DFT results

hybrid DFT (HSE06) gives the (110) facet of Ru₅Zr₄Y (space group P4/mmm) (4.6 Å thick film) (remark: doubtful: it includes the strain energy of another functional's geometry) a γ_surf of 2.16 J m⁻². DFT (PBEsol) gives the (110) facet of ordered AgCl₀.₅Br₀.₅ (space group I4̄2d) (6.4 Å thick film) a γ_surf of 0.06 J m⁻². hybrid DFT (HSE06) gives the (100) facet of Zn₃Au₂Sc₂ (space group C2/m) (4.4 Å thick film) (remark: doubtful: it includes the strain energy of another functional's geometry) a γ_surf of 1.31 J m⁻². WC gives the (11-20) surface of AuAg (space group P-6m2) (7.1 Å film) (remark: doubtful: it includes the strain energy of another functional's geometry) a γ_surf of 1.34 J m⁻².